DFT results

compound; space group; theory; remark; energy of mixing ΔE_mix (reference states: ScInN2 and ScGaN2, both in space group P4/mmm) [meV per atom]
Sc3In2GaN6; C2/m, monoclinic; GGA-PBE; doubtful: the cell and its end members may not have kept one structure; 3.268